First-principles data

| crystal | symmetry | system | functional | remark | result |
|---|---|---|---|---|---|
| Nb2RuAg | P4/mmm | - | r2SCAN meta-GGA | - | density ρ 10.05 g/cm3; mean nearest-neighbour distance 2.843 Å; lattice parameter along the a axis 4.036 Å; lattice constant c 4.005 Å; mean distance d_avg of the 12 nearest atoms from the Ag site 2.846 Å |
| InGa2Te2Se | Cm | -1.5% biaxial strain in the (001) plane | r²SCAN+rVV10 | - | atomic volume 30 Å³ per atom |
| kotulskite (palladium monotelluride) | - | - | PBEsol+DMFT | - | maximum dynamically screened moment of a d shell in the paramagnetic state 0.030 Bohr magnetons; largest equal-time local magnetic moment of any d shell 0.740 Bohr magnetons; quasiparticle mass enhancement factor m*/mb 1.028 |
| Ga2BAs3 | #119 | (001) in-plane biaxial strain of +3% | MS-PBEl | - | atomic volume 21 Å³ per atom |
| YGe2TaO8 | #119 | - | GGA-PBEsol | without LO-TO splitting | highest-frequency Γ mode without LO–TO splitting 883 cm⁻¹ |
| Ag2CO3 (silver carbonate) | #11 | - | GGA-PBEsol | - | GH 17.72 GPa; aggregate Young's modulus Y (VRH) 48.81 GPa; Poisson's ratio (Hill) 0.377; longitudinal wave velocity of the polycrystalline aggregate 3.809 km s⁻¹; polycrystalline transverse sound velocity 1.690 km s⁻¹ |
| LiAu2Sn | #225 | - | vdW-DF-cx | doubtful | mean Fermi speed 10.12 10⁵ m/s |
| La3YO | Pm-3m | at 0.5 GPa | HSE12s | - | min. optical phonon freq. at Γ (imag. as negative) 97.85 cm⁻¹ |